DFT results

DFT-r2SCAN predicts that Ni3 S2 in R32 has an ε1 at 633 nm of -8.6 and an absorptive part ε2 of the complex permittivity for 633 nm light of 15.
r2SCAN+U predicts that Fe1 Ge2 O9 Sr3 in P-3m1 has an ε1 at 633 nm of 2.9 and an absorptive part ε2 of the complex permittivity for 633 nm light of 1.0.
DFT-r2SCAN predicts that Ga1 Mg1 Y1 in P-62m has an ε1 at 633 nm of -2.6 and an absorptive part ε2 of the complex permittivity for 633 nm light of 28.
DFT-r2SCAN gives Cu1 Ga1 in C2/m an ε1 at 633 nm of -9.8 and an absorptive part ε2 of the complex permittivity for 633 nm light of 29.
DFT-r2SCAN gives Au5 Ca6 Pt1 in Cmmm an ε1 at 633 nm of -1.8 and an absorptive part ε2 of the complex permittivity for 633 nm light of 9.9.
r2SCAN+rVV10 gives La2MgCBi in P4/mmm an ε1 at 633 nm of 8.7 and an absorptive part ε2 of the complex permittivity for 633 nm light of 11.
r2SCAN+U predicts that Ir1 Mn1 O8 Rh2 in Cmmm has an ε1 at 633 nm of 5.1 and an absorptive part ε2 of the complex permittivity for 633 nm light of 7.4.
DFT-r2SCAN gives Cu1 Nb1 Ti1 in P4/nmm an ε1 at 633 nm of -5.6 and an absorptive part ε2 of the complex permittivity for 633 nm light of 27.
DFT-r2SCAN predicts that Ga2 Ir1 Mg8 in C2/m has an ε1 at 633 nm of -9.8 and an absorptive part ε2 of the complex permittivity for 633 nm light of 29.
DFT-r2SCAN predicts that Au1 C1 Sc2 in P63/mmc has an ε1 at 633 nm of 17 and an absorptive part ε2 of the complex permittivity for 633 nm light of 18.
DFT-r2SCAN gives O12 Pa1 Rb2 Te3 in R-3m an ε1 at 633 nm of 3.2 and an absorptive part ε2 of the complex permittivity for 633 nm light of 0.27.
DFT-r2SCAN gives ScCuAs2 in P4/nmm an ε1 at 633 nm of 3.4 and an absorptive part ε2 of the complex permittivity for 633 nm light of 18.
DFT-r2SCAN predicts that Ge2 Pd7 Sn1 in I4/mmm has an ε1 at 633 nm of -5.0 and an absorptive part ε2 of the complex permittivity for 633 nm light of 19.
DFT-r2SCAN predicts that C2 P1 Sb1 Zr4 in P-6m2 has an ε1 at 633 nm of -2.5 and an absorptive part ε2 of the complex permittivity for 633 nm light of 17.
DFT-r2SCAN gives PdCuAuAl in F-43m an ε1 at 633 nm of -8.9 and an absorptive part ε2 of the complex permittivity for 633 nm light of 3.1.
DFT-r2SCAN gives Mn1 Mo3 in Pm-3n an ε1 at 633 nm of -8.6 and an absorptive part ε2 of the complex permittivity for 633 nm light of 37.